Computed values

| compound | symmetry | case | functional | remark | result |
|---|---|---|---|---|---|
| tetragonal CoFe3MnNi3 | No. 107 | - | MEAM (force field) | - | shear sound speed (polycrystalline) 2.792 km s⁻¹; Debye temperature from elastic constants 413.6 K |
| tetragonal NiSe2 | No. 141 | Pt-on-Ni substitution, 1 in 8 | LDA | - | D(E) averaged from about 0.4 eV below to about 0.4 eV above EF 0.482 states/eV per atom |
| monoclinic AgLa2Si2 | No. 12 | - | PET-OMAD-S (machine-learned potential) | - | bulk elastic modulus 67 GPa |
| monoclinic BiMnSe3 | No. 11 | - | mBEEF | - | D(E) averaged from about 0.2 eV below to about 0.2 eV above EF 0.384 states/eV per atom; spin polarisation near the Fermi level 33.34 %; largest single-site spin moment (m_max) 3.657 μ_B |
| rhombohedral CaMgO8Sc4 | No. 160 | Bi-on-Ca substitution, 1 in 4 | HSE06 | doubtful: it includes the strain energy of another functional's geometry | energy of substitution 7.9 eV |
| cubic AlO4V | No. 227 | - | PBEsol | - | effective mass of electrons 2.73 mₑ |
| Mg2Y3Au3In | Cm | - | PBEsol | - | D(E) averaged from about 0.4 eV below to about 0.4 eV above EF 0.659 states/eV per atom |
| monoclinic NbO14TaY6 | No. 12 | neutral missing O atom (site 1 of 5), 44-atom cell | HSE06 | - | displacement d_max of the most displaced host atom 0.371 Å |
| rhombohedral AlMo4Nb2Ti | No. 166 | - | PET-OMat-S (machine-learned potential) | - | shear modulus (VRH average) 48.32 GPa; aggregate Young's modulus Y (VRH) 133.2 GPa; elastic constant C11 252.8 GPa; elastic constant C12 155.4 GPa; elastic constant C13 137.2 GPa; elastic constant C33 277.0 GPa |
| tetragonal Cd2GeP4Sn | No. 82 | - | SCAN | - | computed maximum gap around the Fermi energy 0.908 eV; computed HOMO-LUMO energy gap ΔEHL 0.908 eV |
| tetragonal Ga2HfTi2 | No. 127 | Hg-on-Ga substitution, 12.5% Hg | PBEsol | doubtful: the cells may differ in a second way, such as a distortion that only some of them made, so their differences needn't come from the stated change | D(E) averaged from about 0.4 eV below to about 0.4 eV above EF 1.036 states/eV per atom |
| HfGeN2O | Cc | (010) surface, 12.3 Å film | HSE06 | - | ionization potential 5.6 eV |